DFT results

Formula & Case & Functional & Remark & Electron affinity (EA) [eV] \\
\hline
Sn$_{3}$S$_{2}$Te$_{3}$Se & two-dimensional structure & rSCAN & doubtful & 5.38 \\
SnSSe & two-dimensional structure, +1.5% biaxial strain in its plane & r2SCAN+D3(BJ) & doubtful & 5.12 \\
Bi$_{2}$Ga$_{2}$As$_{3}$Br$_{3}$ & two-dimensional structure & HSE06@PBE & doubtful & 4.62 \\
ordered MoSe$_{0.5}$Te$_{1.5}$ & two-dimensional structure & HSE06 & doubtful & 3.83 \\
ordered ZrS$_{0.5}$Se$_{1.5}$ & two-dimensional structure & LDA & - & 5.82 \\
Zr2SnSe6 & sheet & BLYP & - & 5.35 \\
YInTe$_{2}$Cl$_{2}$ & two-dimensional structure, +1.2% biaxial strain in its plane & PBE & doubtful & 3.93 \\
WSSe & two-dimensional structure, -0.75% biaxial strain in its plane & HSE06 & doubtful & 3.75 \\